Computed values

We ran r²SCAN on the nickel palladium silicide Ni3PdSi4 (P21/m) and found that its temperature coefficient of resistance (TCR) at 300 K is 0.38 % per K, its electrical resistivity at 77 K is 1.9 μΩ·cm, its lowest 8 nm nanowire resistivity among the three axes at 300 K is 19 μΩ·cm, its current-weighted average electron MFP ⟨ℓ⟩ at 300 K is 10 nm, its transport relaxation time τtr (Drude model, 300 K) is 14 fs and its electronic thermal conductivity from the Wiedemann–Franz law at 300 K is 52 W/m·K.

We ran r2SCAN with spin–orbit coupling on n-type carriers in Ti(TeO3)2 (P21/c) and found that its thermoelectric power at 600 K and a carrier density of 1e+18 cm⁻³ is -703 μV/K, its thermoelectric power at 600 K and a carrier density of 1e+19 cm⁻³ is -506 μV/K, its thermoelectric power at 600 K and a carrier density of 1e+20 cm⁻³ is -316 μV/K and its thermoelectric power at 600 K and a carrier density of 1e+21 cm⁻³ is -152 μV/K.